HgIn (space group R$\bar{3}$m), structure optimized with r2SCAN by HSE06 hybrid DFT -> mean Fermi velocity 15.9 ×10⁵ m/s
Cs$_{4}$Au$_{7}$Sn$_{2}$ (space group R$\bar{3}$m), structure optimized with r2SCAN by LAK -> mean Fermi velocity 5.44 ×10⁵ m/s
AuBe5 (space group F-43m), r2SCAN structure by LAK -> mean Fermi velocity 9.48 ×10⁵ m/s
TaIr (space group Pmma), r²SCAN geometry, b < c < a setting by r²SCAN + SOC -> mean Fermi velocity 4.92 ×10⁵ m/s
hexagonal barium zirconium selenide (space group P6$_{3}$/mmc), structure optimized with r2SCAN by DFT (PBEsol) (remark: without dispersion, so weakly bound layers or chains may lie too far apart; its Fermi surface is small, so slight doping could change this greatly; it has a gap, or nearly one, in some functional, so may be no metal) -> mean Fermi velocity 2.23 ×10⁵ m/s
RhGe$_{4}$ (space group P3$_{1}$21), structure optimized with r2SCAN by r2SCAN meta-GGA -> mean Fermi velocity 3.66 ×10⁵ m/s
HfBe$_{2}$ (space group P6/mmm), structure optimized with r2SCAN by LAK (remark: the lattice has imaginary phonons at 295 K in one or more functionals) -> mean Fermi velocity 6.19 ×10⁵ m/s
parkerite-type Ni$_{3}$Bi$_{2}$Se$_{2}$, r2SCAN-optimized geometry, lattice parameters a > b > c by r²SCAN + SOC -> mean Fermi velocity 4.20 ×10⁵ m/s